According to PBEsol, orthorhombic Si$_{2}$GeO$_{6}$ (space group C222, #21) has a longest O bond length in the first coordination shell of 1.733 angstrom.
According to PBEsol, monoclinic tungsten(VI) oxide (space group P2$_{1}$/c, #14) ((001) in-plane biaxial strain of +2%) has a longest O bond length in the first coordination shell of 2.100 angstrom and an ε$_{zz}$ (z normal to the (001) plane) of -2.430 %.
According to PBEsol, monoclinic AlTaN$_{2}$O (space group C2/m, #12) ((001) in-plane biaxial strain of +2.4%) has a longest O bond length in the first coordination shell of 1.997 angstrom and an ε$_{zz}$ (z normal to the (001) plane) of -1.062 %.
According to PBE+D3(BJ), orthorhombic Sn$_{3}$ZnO$_{4}$ (space group Pmm2, #25) has a longest O bond length in the first coordination shell of 2.244 angstrom.
At the PBE level, orthorhombic WVO$_{4}$ (space group Cmmm, #65) (+0.5% uniaxial strain parallel to [010]) shows a longest O bond length in the first coordination shell of 2.027 angstrom and a mean transverse strain ε$_{trans}$ of -0.086 %.
According to r2SCAN, a sheet of SnMgO2 (-2% biaxial strain in its plane) (remark: doubtful) has a longest O bond length in the first coordination shell of 2.759 angstrom.
At the r²SCAN+D3(BJ) level, orthorhombic H$_{2}$SeO$_{4}$ (space group P2$_{1}$2$_{1}$2$_{1}$, #19) (+0.5% uniaxial strain parallel to [010]) shows a longest O bond length in the first coordination shell of 1.624 angstrom and a mean transverse strain ε$_{trans}$ of -0.079 %.
According to PBE, monoclinic Pb$_{3}$Ti$_{2}$SnO$_{9}$ (space group Cm, #8) ((001) in-plane biaxial strain of +1.5%) has a longest O bond length in the first coordination shell of 2.089 angstrom and an ε$_{zz}$ (z normal to the (001) plane) of -0.814 %.
At the PBEsol level, brookite titania (space group Pbca, #61) ((010) in-plane biaxial strain of -0.8%) shows a longest O bond length in the first coordination shell of 2.051 angstrom and an ε$_{zz}$ (z normal to the (010) plane) of 0.913 %.
According to PBEsol, monoclinic dipotassium tungstate (K$_{2}$WO$_{4}$) (space group C2/m, #12) ((001) in-plane biaxial strain of +1.6%) has a longest O bond length in the first coordination shell of 1.787 angstrom and an ε$_{zz}$ (z normal to the (001) plane) of -0.751 %.
According to PBEsol, orthorhombic ordered Zr$_{0.5}$Ti$_{0.5}$O$_{2}$ (space group Pmn2$_{1}$, #31) ((001) in-plane biaxial strain of +2%) has a longest O bond length in the first coordination shell of 2.071 angstrom and an ε$_{zz}$ (z normal to the (001) plane) of -3.213 %.
At the r2SCAN level, Ta2NbVO10 (space group Pm) (at 4.5 GPa) shows a longest O bond length in the first coordination shell of 2.198 angstrom and a ΔV/V of -2.340 %.
According to PBEsol, beta-lutetium pyrosilicate (+2.4% uniaxial strain parallel to [100]) has a longest O bond length in the first coordination shell of 1.647 angstrom and a mean transverse strain ε$_{trans}$ of -0.802 %.
According to PBE, monoclinic ordered Sn$_{0.5}$Si$_{0.5}$O$_{2}$ (space group P2$_{1}$, #4) (+3% uniaxial strain parallel to [010]) has a longest O bond length in the first coordination shell of 1.991 angstrom.
According to r2SCAN, monoclinic ordered Hf$_{0.5}$Ti$_{0.5}$O$_{2}$ (space group P2$_{1}$, #4) (+2% uniaxial strain parallel to [001]) has a longest O bond length in the first coordination shell of 2.248 angstrom and a mean transverse strain ε$_{trans}$ of -0.398 %.
At the PBE level, orthorhombic CaFeOS (space group Cmc2$_{1}$, #36) ((001) in-plane biaxial strain of -1.5%) shows a longest O bond length in the first coordination shell of 1.884 angstrom and an ε$_{zz}$ (z normal to the (001) plane) of 1.710 %.
At the PBE level, orthorhombic Sc$_{2}$PbZrO$_{6}$ (space group Pmn2$_{1}$, #31) (+3% uniaxial strain parallel to [100]) shows a longest O bond length in the first coordination shell of 2.365 angstrom and a mean transverse strain ε$_{trans}$ of -0.783 %.
According to PBE, double perovskite tricalcium tungstate ((001) in-plane biaxial strain of -0.8%) has a longest O bond length in the first coordination shell of 1.953 angstrom and an ε$_{zz}$ (z normal to the (001) plane) of 0.621 %.
At the r2SCAN level, orthorhombic ordered HfGe$_{0.5}$Si$_{0.5}$O$_{4}$ (space group Cmm2, #35) shows a longest O bond length in the first coordination shell of 2.086 angstrom.
At the PBE level, ZrSi2O6 (space group C222) (+3% biaxial strain in the (001) plane) shows a longest O bond length in the first coordination shell of 1.639 angstrom and an ε$_{zz}$ (z normal to the (001) plane) of -3.937 %.
According to PBEsol, orthorhombic MgBi$_{2}$O$_{5}$ (space group Cmcm, #63) (3 GPa) has a longest O bond length in the first coordination shell of 2.465 angstrom and a ΔV/V of -2.806 %.
According to PBEsol, monoclinic yttrium pyrosilicate (Y$_{2}$Si$_{2}$O$_{7}$) (space group P2$_{1}$/m, #11) (-2% uniaxial strain parallel to [100]) has a longest O bond length in the first coordination shell of 1.688 angstrom and a mean transverse strain ε$_{trans}$ of 0.620 %.
At the PBE level, monoclinic GaAlO$_{3}$ (space group Cm, #8) (+1% uniaxial strain parallel to [010]) shows a longest O bond length in the first coordination shell of 2.087 angstrom and a mean transverse strain ε$_{trans}$ of -0.245 %.
At the PBE level, orthorhombic ordered Mg$_{0.25}$Cd$_{0.25}$Zn$_{0.5}$O (space group Amm2, #38) ((001) in-plane biaxial strain of +2.4%) shows a longest O bond length in the first coordination shell of 2.268 angstrom and an ε$_{zz}$ (z normal to the (001) plane) of -2.298 %.